LaBO3 (Pnma) | r2SCAN+rVV10 | ΔEf -3.4 eV atom⁻¹
Na3CuNb2Sb2O12 (P-1) | r2SCAN | ΔEf -2.1 eV atom⁻¹
Li2PaI6 (Pnma) | r2SCAN+rVV10 | ΔEf -1.2 eV atom⁻¹
GdFeSc30Te16Se32 (Fmm2) | r2SCAN+rVV10 | ΔEf -1.7 eV atom⁻¹
CaMg(O2)2 (C2) | r2SCAN | ΔEf -1.9 eV atom⁻¹
IrSi2 (Pbca) | r2SCAN | ΔEf -0.5 eV atom⁻¹
Li3AlSb2 (I-42d) | r2SCAN | ΔEf -0.6 eV atom⁻¹
HfZr3Si5Se (Cmcm) | r2SCAN | ΔEf -0.9 eV atom⁻¹